Simulation summary

Formula & Case & Method & Remark & Gibbs energy barrier at 25 °C (largest rise from the reactants or any minimum reached first) [kJ/mol] & Log10 of the Eyring rate per bond in s⁻¹ (25 °C, 1 mol/L of preassociated etchant) \\
\hline
Si–Si bond oxidation by H2O2 in the presence of HF in water (Si(SiH3)3-SiH3 cluster model of Si) & +3 explicit H2O, [preassociated etchant] = 1 M, stepwise oxidation & ωB97M-V/SMD//B3LYP-D4 & this method missed its lab check & 117.3 & -7.8 \\